First-principles data

Calculations on a vanadium-on-Sc substitution in cubic scandium sesquioxide (space group #206) (on the 24d site with 6 O neighbours at a mean 2.12 Å) with HSE yield a d_min(V–O), q = -1 of 2.14 Å and a vanadium displacement from the lattice site in the -1 charge state of 0.02 Å.